Simulation summary

Crystal	Symmetry	Case	Functional	Remark	Result
Rh	Fm-3m	randomly distributed substitutional Ir on Rh sites, concentration of 25.0 per 100 host sites, no thermal vibrations, isotropic average	r²SCAN + Kubo-Greenwood on PBEsol geometries	spin-orbit coupling, which is left out, would probably raise it	residual electrical resistivity 3.2 μΩ·cm; residual resistivity per unit defect concentration 0.13 μΩ cm per % of sites
near-interfacial O_i defect in an a-La2O3/a-SiO2 stack	-	d = 5.3 Å from interface 1 into a-La2O3, first shell: 3 La / 1 O (charge +2), 4 La (charge -2)	HISS	one site in one model; includes a wider rearrangement of the stack; the defect moves or rebonds away from this site; the same calculation in HSE06 missed its lab check	effective U for charge state -1 -1.14 eV
interstitial Ir in amorphous Y2Si2O7	-	most stable site in each amorphous cell, cell-averaged	PBEsol on r²SCAN geometries	not checked against measurements; a learned potential made the glass	E(+3/+1) - E_VBM 1.47 eV; E(+1/-1) - E_VBM 2.61 eV
amorphous oxide with a metal composition of In:Ga:Zn = 1:1:4	-	Zn atom (bonded to 4 O; 3.64 Å from the defect) (the higher in coupling of 2 such) at interstitial H (charge -1; as a hydroxyl; nearest metals Ga at 2.4 Å, Ga at 2.6 Å, Ga at 2.6 Å, Zn at 2.7 Å and Zn at 2.8 Å)	LAK on r²SCAN geometries	such values missed their lab check; a learned potential made the glass; it may ionize in a larger cell; metals trap two of the electrons, and in HSE06 such forms are almost never as stable as charge +1; includes a lasting rearrangement of the glass; the sign means little, as η is near 1	QCC C_Q for Zn-67 27.1 MHz
protonolysis reaction In(OH)2Cl(g) + H2O(g) → In(OH)3(g) + HCl(g)	-	-	collision-limit rate theory on PW6B95-D3(BJ)//ωB97X-D3(BJ)	the same calculation in ωB97M-V missed its lab check on rates; no saddle was found, and the real rate may be far lower	log10 of the upper-bound bimolecular rate constant in cm³/(molecule·s) at 100 °C (high-pressure limit) -21.9; log10 of the upper-bound bimolecular rate constant in cm³/(molecule·s) at 200 °C (high-pressure limit) -19.3; log10 of the upper-bound bimolecular rate constant in cm³/(molecule·s) at 300 °C (high-pressure limit) -17.5; log10 of the upper-bound bimolecular rate constant in cm³/(molecule·s) at 400 °C (high-pressure limit) -16.3
insertion W(CH3)6(g) + SiCl2(g) → W(SiCl2CH3)(CH3)5(g)	-	-	ωB97M-V//ωB97X-D3(BJ) (ωB97X-V for some structures)	this method missed its lab check on activation energies	enthalpy of activation at 298 K (singlet pathway, from separated reactants) -8.2 kJ mol⁻¹
monoclinic Ga2O3	-	native O interstitial next to Ga-site Zr (O_i–Zr_Ga), global-minimum configuration found for each charge state	DD-r²SCAN	the pair may not be bound; not checked against measurements	V_rel (q = +2, EF = VBM) 16.0 Å3; relaxation volume for q = +2, EF at the CBM 30.3 Å3
NHNH* → NHN* + H* on Ir(100)	-	-	harmonic transition-state theory on RPBE//rev-vdW-DF2	-	decadic logarithm of the forward rate coefficient in s⁻¹ at 200 °C 2.9; decadic logarithm of the forward rate coefficient in s⁻¹ at 300 °C 4.8; decadic logarithm of the forward rate coefficient in s⁻¹ at 400 °C 6.1; lg(k_rev/s⁻¹) at 300 °C, site-normalised, unit coverages 4.2; log10 of the probability of reaction per surface impingement from the gas at 300 °C 0.0
bare Co(0001)	-	ordered monolayer of the thiol C6H5F9S (R-SH → RS* + ½ H2, R = 1H,1H,2H,2H-perfluorohexyl), 3.17 molecules per nm², 1 per cell	rev-vdW-DF2	-	number of tail bonds in the gauche conformation 1 per cell; number of adsorbate–surface bonds averaged over the molecules 3 per molecule; average length of the bonds between the molecule's sulfur and surface cobalt 2.23 angstrom
A-type La2O3	-	La-site Zr next to La-site Al (Zr_La–Al_La), charge 0, spin 1/2, about Cs symmetry, nucleus: La with 7 O at 2.39 to 2.74 Å, 3.54 Å from the atom with the most spin, mean of 2 alike	PBEsol on HSE06 geometries	this charge is never the stable one	∫(ρ↑ − ρ↓) dV over the atom's Voronoi cell 0.052 electrons
amorphous oxide with a metal composition of In:Ga:Zn = 5:1:6	-	O atom (bonded to 1 Ga and 2 Zn; 2.93 Å from the defect) at interstitial H (charge -1; as a hydroxyl; nearest metals In at 2.7 Å, Zn at 2.7 Å, Ga at 2.8 Å, Zn at 2.8 Å and Zn at 3.3 Å)	HSE06 on r²SCAN geometries	such values missed their lab check; a learned potential made the glass; it may ionize in a larger cell; metals trap two of the electrons, and in HSE06 such forms are almost never as stable as charge +1	¹⁷O quadrupole coupling C_Q (eQV_zz/h) 5.38 MHz
Pd at the Σ11 (332)[1-10] symmetric tilt grain boundary in bcc Mo	-	substituting on the most compressed Mo site, one solute atom per 0.93 nm²	DFT (r2SCAN)	this method missed its lab check	solute segregation energy, referenced to a substitutional site in bulk Mo (negative values favour segregation) 0.20 eV
an intermediate of the gas-phase protolysis Mo(NH2)3Cl2 + NH3 → Mo(NH2)4Cl + HCl	-	doublet, whose only reacting bonds are the old H-N and the new Mo-N, off the path	ωB97X-D3(BJ)	-	length of the Mo–Cl bond that is cleaved in the reaction 3.70 angstrom; Mayer bond order for the molybdenum–chlorine bond that undergoes cleavage in the reaction 0.09; length of the H–N bond that is cleaved in the reaction 1.04 angstrom; Mayer bond order for the hydrogen–nitrogen bond that undergoes cleavage in the reaction 0.88; molybdenum–nitrogen distance for the bond that the reaction forms 2.27 angstrom; bond order (Mayer) of the Mo–N bond formed on going from reactants to products 0.50
O interstitial near where Al2O3 meets the (0001) face of GaN	-	0.1 Å into the amorphous Al2O3 from interface 2, the N face, (000-1), of GaN against Al2O3, bonded to 3 Al at charge 0, bonded to 3 Al at charge -2	hybrid DFT (HSE06)	one site in one model; the defect moves or rebonds away from this site	total spin magnetization in charge state 0 0.00 μB; nearest-neighbor distance of the O atom, to Al, charge state 0 1.769 angstrom; IAO charge of the O atom, charge state 0 -0.87 e
the gas-phase abstraction Rh(EtCp)(chd) + Br → Rh(cyclo[C(CH2CH2)CHCHCHCH])(chd) + HBr	-	chd: 1,3-cyclohexadiene	collision-limit rate theory on ωB97M-V//ωB97X-D3(BJ)	not checked against measurements; no saddle was found, and the real rate may be far lower	log10 per-collision reaction probability (upper bound, 100 °C, high-pressure limit) -7.3; log10 per-collision reaction probability (upper bound, 200 °C, high-pressure limit) -5.3; log10 per-collision reaction probability (upper bound, 300 °C, high-pressure limit) -4.0; log10 per-collision reaction probability (upper bound, 400 °C, high-pressure limit) -3.1
rutile SnO2	-	H interstitial next to Sn-site In (H_i–In_Sn), charge +1, spin 1/2, about C1 symmetry, nucleus: Sn with 6 O at 2.04 to 2.09 Å, 4.78 Å from the atom with the most spin	PBEsol on HSE06 geometries	the isotropic part lacks core polarization	isotropic ¹¹⁹Sn hyperfine coupling constant A_iso 28.5 MHz; ¹¹⁹Sn dipolar hyperfine coupling T (A∥ = a_iso + 2T) -0.25 MHz